DFT results

Within r²SCAN+D3(BJ), α-UH2O4 (biaxial ε∥ = +3%, (100) plane) is found to have a mean electron effective mass of 4.45 m_e.